r²SCAN + SOC predicts that orthorhombic Mn2NPY in Cmcm, #63 has a magnetic anisotropy constant of 0.15 MJ/m³ and a magnetic anisotropy energy of 0.032 meV per magnetic atom. r2SCAN meta-GGA gives Y2Be2GeO7 in P-421m a field gradient Vzz (Y) of -12.0 ×10²¹ V/m², a field gradient's asymmetry (Y) of 0.02, a field gradient Vzz (Be) of -0.45 ×10²¹ V/m², a field gradient's asymmetry (Be) of 0.66, a quadrupole coupling size (Be) of 0.576 MHz and a highest NQR line (Be) of 0.308 MHz. r2SCAN meta-GGA gives Sc7Zr2 in P-31m a states at the Fermi level per eV per atom of its element (Sc 3d) of 1.01 and a states at the Fermi level per eV per atom of its element (Zr 4d) of 0.76. r²SCAN+rVV10 predicts that CsCuBr$_3$ in C222$_1$ has a bulk modulus of 18 GPa.